The C(As)–Se(As) pair in zinc blende gallium arsenide (charge 0, Cs symmetry) was studied in HSE06 at r2SCAN's lattice, where its mean distance from C to 4 Ga neighbours (for the defect's C, 64-site cell, one k-point) equals 2.047 Å.